DFT results

r2SCAN gives 42.8TiO2·41.6HfO2·15.6Al2O3 glass (remark: a learned potential made the glass) a dielectric constant κ (static) of 18.428.

r2SCAN gives amorphous Sn79Al7In7Zn7 oxide (remark: a learned potential made the glass) a dielectric constant κ (static) of 14.717.

r2SCAN predicts that 29Al2O3·27.1TiO2·27.1ZrO2·16.8HfO2 glass (remark: a learned potential made the glass) has a dielectric constant κ (static) of 16.011.

r2SCAN gives 67.5HfO2·22.7La2O3·9.8SiO2 glass (remark: a learned potential made the glass) a dielectric constant κ (static) of 19.844.

r2SCAN gives In13Ge25Se62 glass (remark: a learned potential made the glass) a dielectric constant κ (static) of 14.044.

r2SCAN gives Si0.82Ca0.18O0.36N0.973 glass (remark: a learned potential made the glass) a dielectric constant κ (static) of 9.296.

r2SCAN gives amorphous Zr79Al21 oxide (remark: a learned potential made the glass) a dielectric constant κ (static) of 21.401.

r2SCAN gives Si42N35H23 glass (2.465 g/cm3) (remark: a learned potential made the glass) a dielectric constant κ (static) of 8.310.

r2SCAN gives Ge38Sb15Te47 glass (remark: a learned potential made the glass) a dielectric constant κ (static) of 35.397.

r2SCAN predicts that amorphous Zr59Ti31Ta10 oxide (remark: a learned potential made the glass) has a dielectric constant κ (static) of 23.316.

r2SCAN predicts that 82.6SiO2·8.7Al2O3·8.7SrO glass (remark: a learned potential made the glass) has a dielectric constant κ (static) of 4.767.

r2SCAN gives 35.6GeO2·28.9SiO2·24.4TiO2·11.1Ta2O5 glass (remark: a learned potential made the glass) a dielectric constant κ (static) of 9.256.

r2SCAN predicts that 82.6SnO2·8.7Ga2O3·8.7HfO2 glass (remark: a learned potential made the glass) has a dielectric constant κ (static) of 15.753.

r2SCAN gives Si0.9Zr0.1O0.196N1.203 glass (remark: a learned potential made the glass) a dielectric constant κ (static) of 9.816.

r2SCAN gives 76HfO2·11ZrO2·7SiO2·6TiO2 glass (remark: a learned potential made the glass) a dielectric constant κ (static) of 18.574.

r2SCAN gives 25.8Al2O3·25.2HfO2·49.1TeO2 glass (remark: a learned potential made the glass) a dielectric constant κ (static) of 13.464.

r2SCAN gives In12Ge8Te80 glass (remark: a learned potential made the glass) a dielectric constant κ (static) of 33.985.

r2SCAN predicts that amorphous Al55B45 oxynitride with 10% N (remark: a learned potential made the glass) has a dielectric constant κ (static) of 6.119.

r2SCAN predicts that amorphous Ge25In18Te57 (remark: a learned potential made the glass) has a dielectric constant κ (static) of 24.716.

r2SCAN gives amorphous Si86Al14 oxynitride with 84% N (remark: a learned potential made the glass) a dielectric constant κ (static) of 8.485.

r2SCAN predicts that amorphous Si60Sr23B9Y8 oxynitride with 35% N (remark: a learned potential made the glass) has a dielectric constant κ (static) of 9.341.

r2SCAN predicts that 62Ga2O3·38Al2O3 glass (remark: a learned potential made the glass) has a dielectric constant κ (static) of 10.332.

r2SCAN predicts that Ge25Te30Se45 glass (remark: a learned potential made the glass) has a dielectric constant κ (static) of 11.915.

r2SCAN predicts that 68.4ZnO·31.6Ga2O3 glass (remark: a learned potential made the glass) has a dielectric constant κ (static) of 12.631.